DFT results

Al4Co3(0001) in R-3m, no. 166, d_slab = 12.8 Å
functional: HSE03
density of states within about 0.2 eV of the Fermi energy: 0.560 states/eV per atom

Cd4S3Se in C2/m, no. 12
functional: SevenNet-0 (machine-learned potential)
heat of formation: -0.50 eV per atom

Cu3Pt4 in I4/mmm, no. 139
functional: SevenNet-l3i5 (machine-learned potential)
frequency of the lowest Γ-point optical mode (negative values denote imaginary frequencies): 54.54 cm^-1

Li4Mg4BiAs3 in P-43m
functional: PBEsol+D3
CBM effective mass: 0.19 m0

MoS2TaTe2 in Pm, no. 6, 2D slab, 1 layer thick
functional: HSE06
remark: doubtful: it includes the strain energy of another functional's geometry
heat of formation: -0.67 eV per atom

SnTaTi2 in P42/mmc, no. 131
functional: r²SCAN
unit cell dimension a: 5.230 Å
length of lattice vector c: 5.293 Å

YMo2Si2C in P4/mmm, neutral Y interstitial, 48-atom cell
functional: r²SCAN
largest atomic shift in the host crystal: 0.698 Å

Ni5Si2(110) in Cccm, no. 66, d_slab = 10.0 Å
functional: r²SCAN
WF: 4.81 eV

strontium oxychloride in P63mc, no. 186, Ba at the Sr position (10-fold site), substituted fraction x = 1/16
functional: PET-OMat-S (machine-learned potential)
substitution energy: 0.01 eV

HfSi4Ta2W2Zr3 in Pm, no. 6
functional: MACE-MPA-0 (machine-learned potential)
transverse sound velocity v_t of the polycrystalline aggregate: 3.214 km/s
Θ_D (elastic): 411.8 K

Y5HfN6 in C2/m, (010) surface, 15.2 Å film
functional: r²SCAN
E_surf: 2.22 J/m2

HfZr2S4Se2 in P3m1, Lu substituting for Hf, 1 in 4
functional: HSE06+D3(BJ)
calculated largest energy gap near the Fermi level: 1.148 eV
calculated energy separation between the highest filled and lowest empty states: 0.000 eV

CaO6Ru2 in P-31m, no. 162, neutral Ca on the Ru site, 27-atom host supercell
functional: PBEsol
remark: doubtful
total spin moment m_s of the cell: 0.151 μB
largest on-site spin moment: 0.935 μB

Co4IrNb in F-43m, no. 216, neutral C interstitial, 24-atom host supercell
functional: r²SCAN
density of states within about 0.4 eV of the Fermi energy: 0.886 states/eV per atom
spin polarization ratio near the Fermi energy: -51.32 %
total spin moment m_s of the cell: 28.27 μB
largest on-site spin moment: 1.967 μB

Sn2Ge2Si3 in P1, As substituting for Si (site 5 of 6), 1 in 12
functional: PBEsol
remark: doubtful
substitution energy: 0.20 eV

Ge2N4Si in R3m, no. 160, Ga at the Si position (4-fold site), substituted fraction x = 1/4
functional: mBJ
calculated largest energy gap near the Fermi level: 3.587 eV
calculated energy separation between the highest filled and lowest empty states: 0.000 eV